Crystal	System	Method	Remark	Initial-state C 1s binding energy shift due to the defect, for a single atom 0.0 Å from the defect centre [eV]	Mean defect-induced chemical shift of the silicon 2p binding energy (initial state, 2 atoms, lower-valued of 2 environments at 1.8 Å from the defect centre) [eV]	Defect-induced Si 2p BE shift without final-state effects (one atom 1.8 Å from the defect center, higher signed value of the 2 site types there) [eV]	Defect-induced initial-state C 1s binding-energy shift averaged over 2 atoms 2.9 Å from the defect center [eV]	Initial-state Si 2p binding energy shift due to the defect, for a single atom 2.9 Å from the defect centre [eV]	Defect-induced initial-state C 1s binding-energy shift averaged over 2 atoms 3.0 Å from the defect center [eV]
atomistic model 4 of SiO$_2$ on the basal planes of 4H-SiC	C dangling bond (backed by three Si) (charge 0; spin moment 1 μB; 1.0 Å into the 4H-SiC from the interface at the C face (000-1) of 4H-SiC; nearest its centre are C at 0.0 Å, Si at 1.8 Å and Si at 1.8 Å) in a stack	PBEsol on HSE06 geometries	atoms' shifts narrowly missed their lab check; one small model of the interface	0.44	-0.07	0.00	0.08	0.03	-0.03